First-principles data

We ran r2SCAN+rVV10 on the reaction Al-N + H2O → Al-OH + H-N of one molecule with one Al-N bond in Al3O3N glass (at a representative 1.89 Å Al–N bond, with the attacked Al coordinated by 2 O and 2 N, and the leaving N by 4 Al at 95°, 105° and 127° to that bond) (remark: this method missed its lab check on reaction energies; a learned potential made the glass; other bonds change too; the search is unsure in glasses with a metal; the molecule falls apart with no barrier; the attacked bond doesn't fully break) and found that its Δ_rG at 25 °C and gas partial pressures of 1 bar each is 1.08 eV, its Δ_rG at 400 °C and gas partial pressures of 1 bar each is 1.75 eV and its Δ_rG at 900 °C and gas partial pressures of 1 bar each is 2.60 eV.
We ran B2GP-PLYP-D3(BJ)//ωB97X-D3(BJ) on the gas-phase dissociative electron attachment e⁻ + MoEtCl3 → MoCl3 + C2H5⁻ (remark: not checked against measurements) and found that its thermochemical threshold at 0 K is 2.63 eV.
When thermal ALD of Mo on Mo(321) from Mo(N(CH3)2)4, then H2 (doses: 10 Pa for 2 s then 100 Pa for 10 s, with 5 s purges) is calculated with a mean-field microkinetic model on r2SCAN+rVV10//rev-vdW-DF2 (worse than guessing on published processes) (remark: this model missed its lab check; every site acts as a step edge in the model; the model has no sink for the precursor's carbon, so any that stays limits growth; saturation is unsure, as dense layers rebuild the surface; no growth of Mo, with solid C favoured; that may be false, as this functional puts deposition too far uphill; not yet steady), the net Mo growth per cycle at 200 °C is 0.0073 atoms/nm².
We ran r2SCAN+rVV10 on phenol adsorbed on a-Al2O3 with an OH site density of 7.2 sites/nm² (supercell area of 1.11 nm²) (remark: includes a surface proton's move; one patch of a glass that a learned potential made; the slab has a lower form) and found that its difference in cell dipole moment, after minus before adsorption (positive if its positive end points outward) is 0.18 e Å, its zero-point vibrational energy correction to E_ads is 0.04 eV and its adsorption entropy ΔS_ads at 250 °C and 1 bar, harmonic approximation is -191 J/(mol K).
We ran r2SCAN+rVV10 on Be-Sn co-doped wurtzite GaN with 16.7% Be and 16.7% Sn on the cation sites (cell and ions relaxed to zero stress, one Ga32Be8Sn8N48 SQS cell, single ferroelectric domain) and found that its piezoelectric tensor component e33 at fixed internal coordinates is -0.77 C m⁻², its ion-relaxation contribution to e33 is 1.66 C m⁻² and its unrelaxed-ion elastic constant C33 is 450 GPa.
When dual cation-doped m-ZrO2 (P21/c) with Al on 3.12% and Sc on 3.12% of cation sites and charge-compensating vacancies on 1.56% of O sites (fully relaxed, single Zr30AlScO63 SQS) is calculated with DFT-PBEsol, the direction-averaged clamped-strain static permittivity is 20.6, the lowest principal static κ at fixed strain is 17.4, the intermediate principal low-frequency dielectric constant at constant strain, ionic plus electronic is 21.6 and the highest principal static k value at fixed strain is 22.9.
We ran transition-state theory on r2SCAN+rVV10 on the reaction MoF6 → MoF5* + F* at a full inhibitor layer of butylphosphonic acid (bound by BuPO3H2 + OH* → PC4H10O3* + H2O; 3.4 per nm²) on a-SiO2 with an OH site density of 4.1 sites/nm² (A = 1.45 nm², P = 10 Pa) (remark: not checked against measurements; an unconfirmed saddle; one patch of a glass that a learned potential made; the slab has a lower form; with estimated vibrations) and found that its log10 of the pre-exponential factor for the reaction from the adsorbed state in s⁻¹ at 400 °C is 13.2 and its decadic logarithm of the rate coefficient in s⁻¹ for reaction out of the adsorbed state at 400 °C is -0.1.
When RuSb in Pnma ((100) single crystal, in-plane transport perpendicular to [010], fully diffuse surface scattering (p = 0)) is calculated with r2SCAN + a Boltzmann size-effect model (remark: not checked against measurements; its bulk resistivity comes from a calculation that missed its lab check), the ρ(295 K) of a square wire, w = h = 5 nm is 102 uOhm cm, the ρ(295 K) of a square wire, w = h = 10 nm is 85.9 uOhm cm and the ρ(295 K) of a square wire, w = h = 20 nm is 78.5 uOhm cm.
We ran LAK on r2SCAN geometries on a Zn atom (bonded to 4 O; 3.67 Å from the defect) at an O vacancy (charge 0; the missing O was bonded to 2 Ga and 1 Zn; nearest metals Ga at 1.5 Å, Ga at 1.6 Å, Zn at 2.1 Å, Zn at 3.4 Å and Ga at 3.5 Å) in amorphous In-Ga-Zn-O (In:Ga:Zn = 1:2:1) (remark: such values missed their lab check; a learned potential made the glass; the sign means little, as η is near 1) and found that its ⁶⁷Zn quadrupole coupling C_Q (eQV_zz/h) is -25.1 MHz.
When an ordered monolayer of the phosphonic acid C11H25O3P (R-PO(OH)2 → RPO3H* + H*, R = undecyl, H* on a surface anion) on bare monoclinic ZrO2(-111) substrate (Γ = 4.51 molecules nm⁻², 2/cell) is calculated with rev-vdW-DF2 (remark: a proton has passed between the heads, so the equation gives their average form), the number of tail bonds in the gauche conformation is 1 per cell, the average number of bonds anchoring the adsorbate to the surface is 1.5 per molecule and the average O(molecule)–Zr(surface) bond distance is 2.20 angstrom.
When AuCd-type MoIr is calculated with DFT-PBEsol (remark: not checked against measurements), the areal ballistic conductance for transport normal to the (001) plane is 0.909 ×10¹⁵ S/m², the areal ballistic conductance for transport normal to the (100) plane is 1.13 ×10¹⁵ S/m², the areal ballistic conductance for transport normal to the (010) plane is 1.15 ×10¹⁵ S/m², the areal ballistic conductance for transport normal to the (110) plane is 1.19 ×10¹⁵ S/m², the areal ballistic conductance for transport normal to the (101) plane is 1.08 ×10¹⁵ S/m² and the areal ballistic conductance for transport normal to the (011) plane is 1.12 ×10¹⁵ S/m².
We ran HSE06 on r2SCAN geometries on an O atom (bonded to 2 Ga and 1 Zn; 3.96 Å from the defect) at an O vacancy holding one H (charge -1; as H on metal; the missing O was bonded to 2 In and 1 Ga; nearest metals Ga at 1.5 Å, In at 1.8 Å, In at 2.3 Å, Zn at 3.1 Å and Zn at 3.2 Å) in amorphous InGaZnO4 quenched at 3 K/ps (remark: such values missed their lab check; a learned potential made the glass; it may ionize in a larger cell; metals trap two of the electrons, and in HSE06 such forms are almost never as stable as charge +1) and found that its ¹⁷O quadrupolar coupling constant C_Q is 6.23 MHz.
We ran DD-PBE0 on a-In-Zn-O (In:Zn = 1:2) containing an O_i defect (at a site where it rests at charge 0 as a peroxide ion, with O bonded to Zn at 1.97 Å, Zn at 2.08 Å, and O bonded to In at 2.13 Å, In at 2.23 Å, Zn at 2.42 Å) (remark: a learned potential made the glass; not checked against measurements, and a related check on crystals missed; a single hole may be bound too weakly; one site in one model) and found that its effective correlation energy U is -0.39 eV.
When the second intermediate in the aqueous cleavage of the Si-O bond of Si(OSiH3)(OH)2-OSiH3 (a cluster model of SiO2) by NH3 (3 further explicit waters, etchant at 1 mol/L, associative path; at this point: adduct) is calculated with ωB97M-V/SMD//B3LYP-D4, the Si-O Wiberg bond order (bond to the leaving group) is 0.57, the IAO atomic charge at the Si centre is 1.80 e, the partial charge on the leaving oxygen from intrinsic atomic orbital analysis is -1.03 e and the new-bond Si–N Wiberg index is 0.43.
When SiH2(NHtBu)2 adsorbed on bare Cu(111) (intact molecule, surface coverage 0.67 nm^-2) is calculated with rev-vdW-DF2 (remark: the same calculation in r2SCAN+rVV10 missed its lab check), the adsorption energy (negative if bound) is -1.23 eV.
We ran r2SCAN-D4//ωB97X-D3(BJ) on gaseous ZnCp (name: (cyclopentadienyl)zinc) (remark: not checked against measurements) and found that its vertical ionisation energy (VIE) is 8.12 eV, its AIE is 7.74 eV, its vertical EA is 1.19 eV, its electron affinity (adiabatic) is 1.73 eV and its VDE of the anion is 2.65 eV.